Computed values

(0 0 1) Pb2CdTe3 surface (Immm, no. 71), 19.9 Å thin film / HISS (remark: doubtful: it includes the strain energy of another functional's geometry) / surface energy σ: 0.32 J m-2
Sc3As2 (Pnma), (010) surface, 3.9 Å film / GGA-PBEsol / surface energy σ: 1.55 J m-2
(11-20) CoNiCuAl2 surface (P3m1, no. 156), 7.8 Å thin film / DFT-LDA / vacuum work function: 4.88 eV
Ta5BGe3 (P63/mcm, no. 193), neutral tantalum vacancy (8-fold site), supercell size: 36 atoms, reference: pure elements / MACE-MPA-0 (machine-learned potential) / E_f: 0.83 eV